Simulation summary

Q: What does PBEsol+DMFT give for IrRhZnSi (space group F-43m)?
A: The maximum dynamically screened moment of a d shell in the paramagnetic state is 0.081 μ_B, the largest instantaneous d-shell magnetic moment is 1.115 μ_B and the ratio of the quasiparticle effective mass to the band mass is 1.054.

Q: What does r2SCAN+D3(BJ) give for Ge incorporated on the Al sublattice (GeAl) (site 2 of 4) in Al2TeSe (space group P3m1) (1 out of 16) (remark: doubtful: the moment doesn't fit the electron count, so bands are partly filled on this k-mesh)?
A: The computed HOMO-LUMO gap is 0.000 eV.

Task: estimate the BEEF-vdW result for a neutral B interstitial (B_i) in SrZn2In (space group R3m) (32-atom simulation cell, with respect to the elemental phases) (remark: doubtful: it includes the strain energy of another functional's geometry).
Answer: defect formation energy 1.61 eV

Q: What does DFT (PBEsol) give for Sr4Sb2O (space group I4mm)?
A: The atomic volume is 29.9 Å³/atom.

Task: estimate the DFT (PBEsol) result for WMo10 (space group C2/m).
Answer: Debye temperature derived from elastic moduli 448.3 K

Q: What does PET-MAD-S 1.6 (machine-learned potential) give for Hf5ZrS3 (space group R3)?
A: The G_VRH is 74.18 GPa, the isotropic Young's modulus in the Voigt–Reuss–Hill (VRH) scheme is 185.9 GPa, the max. Γ phonon freq. (computed cell) is 367.6 cm⁻¹, the mixing energy relative to Zr2S and Hf2S in the P-3m1 structure is 4.302 meV per atom, the Voigt-Reuss-Hill Poisson ratio ν_VRH is 0.253 and the longitudinal sound velocity v_l (polycrystalline) is 4.681 km/s.

Task: estimate the r2SCAN+rVV10 result for Na2TcI6 (space group R-3).
Answer: lattice constant a 7.501 Å and c-axis length 18.85 Å

Task: estimate the mBEEF result for Sn substituting for As in CoAsO4 (space group Pnc2) (1 in 4).
Answer: net spin magnetic moment per cell 1 μ_B and highest spin magnetic moment among all atomic sites 0.444 μ_B

Q: What does r2SCAN meta-GGA give for SrLaCu2Sb2 (space group P-3m1)?
A: The lattice constant a is 4.447 Å and the c-axis length is 8.928 Å.

Q: What does r2SCAN+rVV10 give for IrCo2Ni2Al5 (space group P4mm)?
A: The computed energy band gap is 0.00 eV.

Task: estimate the r2SCAN meta-GGA result for Mg3Y3Ir2Au (space group P-62m).
Answer: density of states within about 0.4 eV of the Fermi energy 0.587 states/eV per atom

Task: estimate the DFT-LDA result for the (101) surface plane of CaPd4Sn2 (space group I4/mcm) (film 5.8 angstroms in thickness).
Answer: density of states within about 0.2 eV of the Fermi energy 0.415 states/eV per atom

Q: What does SCAN give for AgAuSn8 (space group C222) (remark: doubtful: it includes the strain energy of another functional's geometry)?
A: The mixing energy relative to AuSn4 and AgSn4 in the Ccce structure is 1.644 meV per atom.

Task: estimate the HSE12s+SOC result for the (110) surface of WIr2Al (space group P4/mmm) (10.0 Å film).
Answer: WF 4.80 eV

Q: What does r2SCAN+SOC give for Sn substituting for Ga (site 2 of 2) in MgScIr4Ga2 (space group P4/mmm) (12.5% Sn)?
A: The density of states within about 0.4 eV of the Fermi energy is 0.168 states/eV per atom.

Task: estimate the r2SCAN meta-GGA result for Cu2Bi5O12 (space group C2/m).
Answer: degree of spin polarisation around E_F -27.26 % and highest spin magnetic moment among all atomic sites 0.995 μ_B

Q: What does PBEsol+U give for neutral B on the Fe site (BFe) in FeB2O4 (space group C2/c) (28-atom simulation cell) (remark: not the ground state; doubtful: the moment doesn't fit the electron count, so bands are partly filled on this k-mesh)?
A: The net spin magnetic moment per cell is 11.99 μ_B and the highest spin magnetic moment among all atomic sites is 3.738 μ_B.

Q: What does r2SCAN+SOC give for the (110) surface of TaIr (space group P4/mmm) (10.1 Å film)?
A: The density of states within about 0.2 eV of the Fermi energy is 1.038 states/eV per atom.

Task: estimate the vdW-DF3-opt2 result for a (110)-oriented slab of Sc2HfGa (~9 Å thick, indexed on the ordered crystal's axes).
Answer: WF 3.94 eV

Task: estimate the r2SCAN+rVV10 result for Pb substituting for Sb in Nb3Sb2Te5 (space group I-43m) (1 in 8).
Answer: substitution energy E_sub 1.02 eV

Task: estimate the r2SCAN+SOC result for the (001) surface plane of TiNb2Ge6 (space group C222) (film 20.3 angstroms in thickness) (remark: doubtful: it includes the strain energy of another functional's geometry).
Answer: specific surface energy 1.95 J/m^2

Q: What does SCAN+rVV10 give for the (11-20) surface plane of CdZn2Se2Te (space group P3m1) (film 8.4 angstroms in thickness) (remark: doubtful: it includes the strain energy of another functional's geometry)?
A: The specific surface energy is 0.40 J/m^2.

Q: What does WC give for the (110) surface plane of Sc3Rh (space group Pnma) (film 7.8 angstroms in thickness) (remark: doubtful: it includes the strain energy of another functional's geometry)?
A: The specific surface energy is 1.59 J/m^2.

Q: What does HSE06 hybrid DFT give for N incorporated on the O sublattice (NO) (4-fold site) in KAgCO3 (space group Ibca) (1 out of 12)?
A: The computed max. energy gap near E_F is 2.425 eV, the computed HOMO-LUMO gap is 2.425 eV, the net spin magnetic moment per cell is 1 μ_B and the highest spin magnetic moment among all atomic sites is 0.438 μ_B.

Q: What does r2SCAN meta-GGA give for Se incorporated on the Te sublattice (SeTe) in Zr6RuTe2 (space group P31m) (1 out of 6)?
A: The density of states within about 0.4 eV of the Fermi energy is 0.728 states/eV per atom.

Q: What does PBEsol+U give for LaCrCl5F (space group I4mm) (remark: doubtful)?
A: The reciprocal of the direction-averaged inverse hole effective mass is 1.965 m_0.

Q: What does r2SCAN+D3(BJ)-ATM give for In5Ga3Te4Se4 (space group Cm)?
A: The atomic volume is 29.8 Å³/atom.

Q: What does HSE12s give for Nb incorporated on the Mo sublattice (NbMo) in Ti2Mo2Rh (space group I4/mmm) (1 out of 10)?
A: The density of states within about 0.4 eV of the Fermi energy is 0.336 states/eV per atom.

Task: estimate the r2SCAN+SOC result for Al incorporated on the Ga sublattice (AlGa) in PdNiGa (space group P4/nmm) (1 out of 8) (remark: doubtful: it includes the strain energy of another functional's geometry).
Answer: substitution energy E_sub -0.41 eV

Q: What does HSE06 hybrid DFT give for Rb2VF2Br4 (space group I4/mmm)?
A: The highest spin magnetic moment among all atomic sites is 0.754 μ_B.

Task: estimate the HSE06 hybrid DFT result for the (110) surface plane of CaLa4Ag5 (space group P4/mmm) (film 5.2 angstroms in thickness) (remark: doubtful).
Answer: density of states within about 0.2 eV of the Fermi energy 0.962 states/eV per atom

Q: What does r2SCAN+D3(BJ) give for SnTeS (space group P4_2mc)?
A: The crystal density is 4.975 g/cm^3, the mean NN distance is 2.562 Å, the average distance from S to its 2 nearest neighbors is 2.482 Å and the average distance from Te to its 2 nearest neighbors is 2.723 Å.